DFT results

Crystal; Case; Method; Remark; Result
amorphous In-Ga-Zn oxide (In:Ga:Zn = 3:1:2); "Zn atom (bonded to 4 O; 3.92 Å from the defect) at an O vacancy (charge +2; the missing O was bonded to 2 In and 2 Zn; nearest metals Zn at 2.1 Å, In at 2.4 Å, In at 2.5 Å, Zn at 2.5 Å and In at 3.2 Å)"; r2SCAN; "such values missed their lab check; a learned potential made the glass"; "electric quadrupole interaction constant C_Q(⁶⁷Zn) 23.6 MHz; asymmetry parameter η of the electric field gradient tensor 0.59"
amorphous gallium-zinc oxide (1:2 Ga:Zn); "Zn atom (bonded to 4 O; 3.67 Å from the defect) at interstitial H (charge -1; as a hydroxyl; nearest metals Zn at 2.3 Å, Zn at 2.4 Å, Ga at 2.6 Å, Ga at 2.6 Å and Ga at 2.9 Å)"; HSE06 on r2SCAN geometries; "such values missed their lab check; a learned potential made the glass; metals trap two of the electrons, and in HSE06 such forms are almost never as stable as charge +1; the sign means little, as η is near 1"; electric quadrupole interaction constant C_Q(⁶⁷Zn) 8.6 MHz
InGaZnO4 in the amorphous state; "Zn atom (bonded to 4 O; 3.66 Å from the defect) at an O vacancy holding one H (charge +1; as H on metal; the missing O was bonded to 2 Ga and 2 Zn; nearest metals Zn at 1.7 Å, Ga at 1.7 Å, Ga at 2.3 Å, Zn at 2.6 Å and Zn at 3.6 Å)"; LAK on r2SCAN geometries; "such values missed their lab check; a learned potential made the glass"; electric quadrupole interaction constant C_Q(⁶⁷Zn) 20.9 MHz
non-crystalline In–Ga–Zn oxide with [In]:[Ga]:[Zn] = 1:1:4; "Zn atom (with a share of the trapped electrons; neighbours O at 1.98, 2.00 and 2.02 Å; nearest metal Zn at 2.52 Å; 1.86 Å from the defect) at an O vacancy (charge 0; the missing O was bonded to 4 Zn; nearest metals Zn at 1.5 Å, Zn at 1.8 Å, Zn at 1.9 Å, Zn at 3.2 Å and Zn at 3.3 Å)"; r2SCAN; "such values missed their lab check; a learned potential made the glass"; "electric quadrupole interaction constant C_Q(⁶⁷Zn) -8.1 MHz; asymmetry parameter η of the electric field gradient tensor 0.20"
amorphous indium-zinc oxide (1:5 In:Zn); Zn atom (bonded to 5 O at 1.99 to 2.36 Å), quenched structure 1, no defects; LAK on r2SCAN geometries; "such values missed their lab check; a learned potential made the glass"; electric quadrupole interaction constant C_Q(⁶⁷Zn) 26.4 MHz
amorphous In-Ga-Zn oxide (In:Ga:Zn = 2:1:1); "Zn atom (neighbours O at 1.91, 1.93 and 1.99 Å; H at 1.73 Å; nearest metal Zn at 2.94 Å; 1.73 Å from the defect) at an O vacancy holding one H (charge -1; as H on metal; the missing O was bonded to 3 In and 1 Zn; nearest metals Zn at 1.9 Å, In at 2.2 Å, In at 2.2 Å, In at 2.8 Å and Zn at 3.5 Å)"; HSE06 on r2SCAN geometries; "such values missed their lab check; a learned potential made the glass; it may ionize in a larger cell; metals trap two of the electrons, and in HSE06 such forms are almost never as stable as charge +1; the sign means little, as η is near 1"; "electric quadrupole interaction constant C_Q(⁶⁷Zn) -16.7 MHz; asymmetry parameter η of the electric field gradient tensor 0.90"
amorphous indium-zinc oxide (1:1 In:Zn); "Zn atom (bonded to 4 O; 3.46 Å from the defect) at an O vacancy holding one H (charge +1; as H on metal; the missing O was bonded to 2 In and 1 Zn; nearest metals Zn at 1.9 Å, In at 1.9 Å, In at 2.1 Å, Zn at 3.4 Å and Zn at 3.5 Å)"; r2SCAN; "such values missed their lab check; a learned potential made the glass"; "electric quadrupole interaction constant C_Q(⁶⁷Zn) 23.7 MHz; asymmetry parameter η of the electric field gradient tensor 0.69"
amorphous Ga-Zn oxide (Ga:Zn = 1:5); "Zn atom (bonded to 4 O; 3.38 Å from the defect) at an O vacancy holding one H (charge -1; as H on metal; the missing O was bonded to 2 Ga and 1 Zn; nearest metals Ga at 1.7 Å, Zn at 1.8 Å, Ga at 2.5 Å, Zn at 3.1 Å and Zn at 3.3 Å)"; HSE06 on r2SCAN geometries; "such values missed their lab check; a learned potential made the glass; metals trap two of the electrons, and in HSE06 such forms are almost never as stable as charge +1"; electric quadrupole interaction constant C_Q(⁶⁷Zn) -25.7 MHz
non-crystalline In–Ga–Zn oxide with [In]:[Ga]:[Zn] = 1:3:2; "Zn atom (bonded to 4 O; 3.13 Å from the defect) at interstitial H (charge -1; as a hydroxyl; nearest metals Ga at 2.4 Å, Ga at 2.4 Å, In at 2.6 Å, In at 2.6 Å and Ga at 3.0 Å)"; LAK on r2SCAN geometries; "such values missed their lab check; a learned potential made the glass; it may ionize in a larger cell; metals trap two of the electrons, and in HSE06 such forms are almost never as stable as charge +1"; electric quadrupole interaction constant C_Q(⁶⁷Zn) -29.5 MHz
amorphous In-Ga-Zn oxide (In:Ga:Zn = 1:2:1); "Zn atom (bonded to 4 O; 2.47 Å from the defect) at interstitial H (charge +1; as a hydroxyl; nearest metals Zn at 2.5 Å, Zn at 2.5 Å, Zn at 2.5 Å, Ga at 3.2 Å and Ga at 3.2 Å)"; HSE06 on r2SCAN geometries; "such values missed their lab check; a learned potential made the glass"; electric quadrupole interaction constant C_Q(⁶⁷Zn) 24.8 MHz
non-crystalline In–Ga–Zn oxide with [In]:[Ga]:[Zn] = 1:1:2; "Zn atom (bonded to 4 O; 3.86 Å from the defect) at an O vacancy holding one H (charge +1; as H on metal; the missing O was bonded to 1 In and 2 Zn; nearest metals Zn at 1.8 Å, Zn at 1.9 Å, In at 2.8 Å, Zn at 2.8 Å and Zn at 3.3 Å)"; LAK on r2SCAN geometries; "such values missed their lab check; a learned potential made the glass"; electric quadrupole interaction constant C_Q(⁶⁷Zn) -21.1 MHz
non-crystalline In–Ga–Zn oxide with [In]:[Ga]:[Zn] = 5:1:6; "Zn atom (bonded to 4 O; 3.61 Å from the defect) at interstitial H (charge +1; as a hydroxyl; nearest metals Zn at 2.6 Å, Ga at 2.7 Å, Zn at 2.8 Å, Zn at 2.8 Å and In at 2.9 Å)"; r2SCAN; "such values missed their lab check; a learned potential made the glass"; "electric quadrupole interaction constant C_Q(⁶⁷Zn) -16.8 MHz; asymmetry parameter η of the electric field gradient tensor 0.83"
non-crystalline In–Ga–Zn oxide with [In]:[Ga]:[Zn] = 1:3:6; "Zn atom (bonded to 4 O; 3.76 Å from the defect) at an O vacancy holding one H (charge +1; as H on metal; the missing O was bonded to 1 In, 1 Ga and 2 Zn; nearest metals Ga at 1.9 Å, Zn at 2.0 Å, Zn at 2.4 Å, In at 2.8 Å and Zn at 3.6 Å)"; LAK on r2SCAN geometries; "such values missed their lab check; a learned potential made the glass"; electric quadrupole interaction constant C_Q(⁶⁷Zn) 18.2 MHz
amorphous In-Zn oxide (In:Zn = 1:3); "Zn atom (bonded to 4 O; 3.83 Å from the defect) at an O vacancy (charge 0; the missing O was bonded to 1 In and 3 Zn; nearest metals Zn at 1.6 Å, Zn at 1.8 Å, In at 1.9 Å, Zn at 3.1 Å and Zn at 3.2 Å)"; LAK on r2SCAN geometries; "such values missed their lab check; a learned potential made the glass; it may ionize in a larger cell; the sign means little, as η is near 1"; electric quadrupole interaction constant C_Q(⁶⁷Zn) 26.8 MHz
amorphous In-Ga-Zn oxide (In:Ga:Zn = 4:2:3); "Zn atom (bonded to 5 O; 2.67 Å from the defect) at interstitial H (charge -1; as a hydroxyl; nearest metals Zn at 2.3 Å, Zn at 2.5 Å, Zn at 2.7 Å, In at 2.7 Å and In at 2.8 Å)"; r2SCAN; "such values missed their lab check; a learned potential made the glass; it may ionize in a larger cell; metals trap two of the electrons, and in HSE06 such forms are almost never as stable as charge +1"; "electric quadrupole interaction constant C_Q(⁶⁷Zn) 7.4 MHz; asymmetry parameter η of the electric field gradient tensor 0.68"
non-crystalline In–Ga–Zn oxide with [In]:[Ga]:[Zn] = 3:1:1; "Zn atom (bonded to 5 O; 3.36 Å from the defect) at an O vacancy holding one H (charge +1; as H on metal; the missing O was bonded to 2 In and 1 Zn; nearest metals In at 1.8 Å, Zn at 1.9 Å, In at 2.1 Å, In at 3.3 Å and Zn at 3.4 Å)"; HSE06 on r2SCAN geometries; "such values missed their lab check; a learned potential made the glass; includes a lasting rearrangement of the glass"; electric quadrupole interaction constant C_Q(⁶⁷Zn) -14.1 MHz